| formula | symmetry | system | method | result |
|---|---|---|---|---|
| TiO2-II | - | (010) plane strained biaxially by +1.2% | PBEsol | distance from titanium to the furthest atom in its first coordination sphere 2.080 Å; strain component in the direction normal to (010) -1.192 % |
| ordered Zn0.5Hg0.5Se0.5Te0.5 | R3m | - | B3LYP | calculated band gap Eg 0.37 eV |